First-principles data

With DFT-r2SCAN, we obtain for Zr at the Σ11 (113)[1-10] symmetric tilt grain boundary in fcc Al (substituting on the most open Al site, one solute atom per 0.93 nm²) (remark: this method missed its lab check; may depend on the cell's size) a segregation energy from a substitutional site in bulk Al (negative if bound) of -0.33 eV.